DFT (r2SCAN) gives Cd incorporated on the In sublattice (site 2 of 2) in Y$_{3}$Sc$_{2}$In$_{2}$N$_{7}$ [Imm2] (substituted fraction x = 1/4) a substitution energy of 1.95 eV.